Calculated properties

| compound | symmetry | system | method | remark | vertical optical emission energy, conduction band to defect, charge +3 before capture [eV] | vertical absorption energy for exciting an electron from the defect at charge +2 to the conduction band [eV] | vertical transition energy for radiative hole capture, initial charge state +2 [eV] | vertical photoionisation energy for hole release from charge state +3 [eV] |
|---|---|---|---|---|---|---|---|---|
| wurtzite gallium mononitride | P63mc | molybdenum in an interstitial position, net spin 3 μB at charge +3 and 2 μB at charge +2 | HISS | such values missed their lab check | 1.34 | 2.87 | 1.19 | 2.72 |